DFT results

Formula & Space group & System & Theory & Remark & Result \\
\hline
3C-SiC & F-43m & P migration by the vacancy mechanism, path: the lowest for long-range travel, on Si's site, paired with a vacancy of Si, charge 0 & r²SCAN & a rival form or path lies close; not checked against measurements & migration volume (positive if pressure raises the barrier) 9.3 Å³; slope of the migration barrier with tensile biaxial strain in the (001) plane (minimum over orientations) -267 meV/%; slope of the migration barrier with tensile biaxial strain in the (001) plane (maximum over orientations) 1 meV/%; slope of the migration barrier with tensile strain under uniaxial stress along [110] (minimum over orientations) -142 meV/%; slope of the migration barrier with tensile strain under uniaxial stress along [110] (maximum over orientations) 60 meV/% \\
monoclinic ZrO2 & P21/c & V migration by the interstitial mechanism, path: the lowest for long-range travel along one line, charge +2 & HSE & a rival form or path lies close; not checked against measurements & migration volume (positive if pressure raises the barrier) 8.8 Å³ \\